Calculated properties

With HSE, we obtain for monoclinic Ge3P2 (C2/m, no. 12) a calculated band gap of 1.44 eV.

Calculations on cubic Ag6BiKO8 (Pm-3, no. 200) with r²SCAN yield a volume of 13.9 Å³/atom.

With isotropic Eliashberg theory in PBEsol, we obtain for rhombohedral AlIr2Y (R-3m, no. 166) a superconducting temperature by isotropic Eliashberg theory of 0.9 K.

Calculations on orthorhombic Cd2MgSr2 (Immm, no. 71) with r²SCAN yield a formation energy of -0.28 eV/atom.